Calculated properties

1. Li2Ta4O11 [R-3c]: r²SCAN+rVV10 magnetic moment 0.0 μ_B/atom
2. sulvanite Cu3NbSe4 [P-43m]: r²SCANh magnetic moment 0.0 μ_B/atom
3. Cr9CoB6 [I4/m]: GGA-PBEsol magnetic moment 0.0 μ_B/atom
4. AgMg2InS4 [Pmn21]: r²SCAN magnetic moment 0.0 μ_B/atom
5. NiAs-type TiSb: GGA-PBEsol magnetic moment 0.0 μ_B/atom
6. AgCu2TaS4 [P-42m]: HSE06 magnetic moment 0.0 μ_B/atom
7. ZrVW [Imma]: r²SCAN (remark: the magnetic order is undecided) magnetic moment 0.0 μ_B/atom
8. W23Rh48Si [Pm]: r²SCAN magnetic moment 0.0 μ_B/atom
9. LuMoO4 [P-1]: r²SCAN magnetic moment 0.0 μ_B/atom
10. SrMgHf7O16 [P1]: PBE0 magnetic moment 0.0 μ_B/atom
11. ScCr(BO3)2 [R-3]: r²SCAN+U (remark: the magnetic order is undecided) magnetic moment 0.3 μ_B/atom
12. LiIn2I3 [Pnma]: r²SCAN+rVV10 magnetic moment 0.0 μ_B/atom
13. LaAg2Si2 [I4/mmm]: GGA-PBEsol magnetic moment 0.0 μ_B/atom
14. Co5Ni7 [Cmmm]: r²SCAN magnetic moment 1.2 μ_B/atom
15. TaRh [P4/mmm]: r²SCAN magnetic moment 0.0 μ_B/atom
16. MgPdZn2 [Fm-3m]: r²SCAN+rVV10 magnetic moment 0.0 μ_B/atom
17. MgV2O5 [Cmcm]: HSE06 magnetic moment 0.0 μ_B/atom
18. Ba2CdAs2 [Ibam]: r²SCAN magnetic moment 0.0 μ_B/atom
19. BaAuO2 [C2/m]: r²SCAN magnetic moment 0.0 μ_B/atom
20. Ge3TeSe2 [P-3m1]: GGA-PBEsol magnetic moment 0.0 μ_B/atom
21. Ca4Bi3 [I-43d]: r²SCAN+rVV10 magnetic moment 0.0 μ_B/atom
22. Ge32NSe31 [Pm-3m]: r²SCAN magnetic moment 0.0 μ_B/atom
23. Cu16CoMo7O32 [P1]: r²SCAN (remark: the magnetic order is undecided) magnetic moment 0.0 μ_B/atom
24. Sc2CSe [P63/mmc]: HSE06 magnetic moment 0.0 μ_B/atom